compound; space group; system; functional; remark; surface energy [J m⁻²]
tetragonal PtZn3 (100); #139; film thickness 5.7 Å; AM05; doubtful: it includes the strain energy of another functional's geometry; 1.88
rhombohedral Pb5STe4 (11-20); #166; film thickness 4.5 Å; PET-OMat-S (machine-learned potential); -; 0.15
cubic WRuGe2 (110); #225; film thickness 8.6 Å; r2SCAN; -; 1.12
rhombohedral Co3Cu (11-20); #166; film thickness 7.4 Å; AM05; doubtful: it includes the strain energy of another functional's geometry; 2.89
ScNi2Ge3; I4/mmm; (001) surface, 11.9 Å film; HSE06; doubtful: it includes the strain energy of another functional's geometry; 1.41
Zr3IrNi2Zn3; P-62m; (10-10) surface, 6.1 Å film; vdW-DF2; doubtful: it includes the strain energy of another functional's geometry; 1.58
double perovskite Sr2YSbO6 (010); -; film thickness 11.7 Å; rev-vdW-DF2; doubtful: it includes the strain energy of another functional's geometry; 1.43
tetragonal AuCu2Zn (100); #119; film thickness 3.8 Å; r2SCAN+rVV10; -; 1.66